{"formula": "amorphous InGaZnO4", "case": "O atom (bonded to 1 Ga and 2 Zn; 3.23 Å from the defect) at interstitial H (charge -1; as a hydroxyl; nearest metals Zn at 2.3 Å, Ga at 2.3 Å, Ga at 2.5 Å, Ga at 2.6 Å and Zn at 2.9 Å)", "xc": "LAK on r2SCAN geometries", "remark": "such values missed their lab check; a learned potential made the glass; it may ionize in a larger cell; metals trap two of the electrons, and in HSE06 such forms are almost never as stable as charge +1", "quadrupole coupling C_Q of ¹⁷O [MHz]": 4.01}